First-principles data

Task: estimate the DFT-r2SCAN result for Li2MnF6 (P-3m1).
Answer: volumetric mass density 3.36 g cm⁻³, energy above the convex hull of competing phases 32 meV per atom and atomization energy per atom 4.23 eV/atom

Q: What does DFT-r2SCAN give for FeRhSb₄ (P2/m)?
A: The volumetric mass density is 8.12 g cm⁻³, the energy above the convex hull of competing phases is 94 meV per atom, the atomization energy per atom is 3.58 eV/atom and the density of states at the Fermi energy is 0.29 per eV per atom.

Q: What does DFT-r2SCAN give for RbRuO₄ (Pnma)?
A: The volumetric mass density is 3.87 g cm⁻³, the energy above the convex hull of competing phases is -11 meV per atom and the atomization energy per atom is 4.29 eV/atom.

Task: estimate the r2SCAN+rVV10 result for Sc₂BPS₆ (P-3).
Answer: volumetric mass density 2.68 g cm⁻³ and atomization energy per atom 4.97 eV/atom

Q: What does DFT-r2SCAN give for K4Nb2Mo3O16 (Fmm2)?
A: The volumetric mass density is 4.52 g cm⁻³, the energy above the convex hull of competing phases is 74 meV per atom and the atomization energy per atom is 5.52 eV/atom.

Task: estimate the vdW-DF3-opt2 result for TlOBr (R-3m).
Answer: volumetric mass density 8.01 g cm⁻³ and energy above the convex hull of competing phases 22 meV per atom

Q: What does r2SCAN+rVV10 give for Ca₂SeI₂ (P-3m1)?
A: The volumetric mass density is 4.05 g cm⁻³, the energy above the convex hull of competing phases is 15 meV per atom and the atomization energy per atom is 4.04 eV/atom.

Q: What does DFT-r2SCAN give for LiZnGe (P-6m2)?
A: The volumetric mass density is 4.99 g cm⁻³, the energy above the convex hull of competing phases is -7 meV per atom, the atomization energy per atom is 2.58 eV/atom and the density of states at the Fermi energy is 0.15 per eV per atom.